DFT results

compound & symmetry & theory & product of resistivity and electron mean free path along the least favourable axis [×10⁻¹⁶ Ω m²] \\
\hline
Au$_{2}$P$_{2}$S$_{6}$ & No. 12 & r2SCAN+rVV10 & 660 \\
Sr6As3O2 & I4/mmm & r2SCAN+rVV10 & 192 \\
Cu$_{6}$Ga$_{6}$Sn & No. 71 & r2SCAN meta-GGA & 10.8 \\
CaSc$_{2}$Zr$_{3}$N$_{6}$ & No. 12 & r2SCAN meta-GGA & 17.3 \\
IrSe$_{2}$ & No. 62 & r2SCAN meta-GGA & 184 \\
Ag2TeSe & Cm & r2SCAN+rVV10 & 90.8 \\
La$_{4}$Sb$_{2}$Te & No. 122 & r2SCAN+rVV10 & 32.1 \\
SrAl$_{2}$Sn$_{2}$ & No. 139 & r2SCAN meta-GGA & 37.5 \\